DFT results

With BEEF-vdW, we obtain for Sn2MoWO8 (Imm2) (1 + 1 superlattice) (remark: doubtful: it includes the strain energy of another functional's geometry) a ΔH_f of -1.70 eV atom⁻¹.

Calculations on Co6NiPt (P4/mmm) (2 + 2 superlattice) with HSE (remark: doubtful: it includes the strain energy of another functional's geometry) yield a ΔH_f of -0.13 eV atom⁻¹.

Calculations on MgNbFeCo (P4/mmm) (2 + 2 superlattice) with MACE-MPA-0 (machine-learned potential) yield a ΔH_f of -0.01 eV atom⁻¹.

With TM, we obtain for Mg2C (Fm-3m) a ΔH_f of 0.20 eV atom⁻¹.